{"formula": "ScInSeTe2", "sg": "R-3m", "case": "R-3m order with 33% unlike pairs", "xc": "r2SCAN+D3(BJ)", "E_rel (reference: R-3m ordering, 0% unlike pairs) [meV per atom]": 16.96}
{"formula": "Al2GaN2As", "sg": "P3m1, No. 156", "xc": "N12", "DOS within ~0.4 eV of E_F [states/eV per atom]": 0.191}
{"formula": "Mo2Se", "sg": "P-3m1, No. 164", "xc": "r2SCAN+rVV10", "V/N [Å³/atom]": 16.5}
{"formula": "MgZn2Hg2Te5", "sg": "Imm2", "xc": "r²SCAN", "E_f [eV/atom]": -0.50}
{"formula": "VGa2", "sg": "P6222", "xc": "PBEsol", "E_f [eV/atom]": -0.07}
{"formula": "CuCo2VZr2", "sg": "C2/m, No. 12", "xc": "TM", "DOS within ~0.4 eV of E_F [states/eV per atom]": 1.078}
{"formula": "VZnCu2S4", "sg": "I-4, No. 82", "case": "cell parameters taken from Cu2ZnSnS4", "xc": "HSE06", "magnetic moment [Bohr magnetons per atom]": 0.12}
{"formula": "FeCr3", "sg": "Cmcm, No. 63", "case": "under biaxial strain of -0.8% in the (001) plane", "xc": "r²SCAN", "lattice parameter a [angstrom]": 5.580, "unit cell dimension b [angstrom]": 7.962, "c lattice constant [angstrom]": 4.025, "volumetric mass density [g/cc]": 7.868, "average nearest-neighbor distance [angstrom]": 2.420, "minimum first-shell coordination distance d_min of Fe [angstrom]": 2.418}